DFT results

[r2SCAN] CdAg2GeS4 (100) surface [Pna21, orthorhombic]: ionization energy = 5.95 eV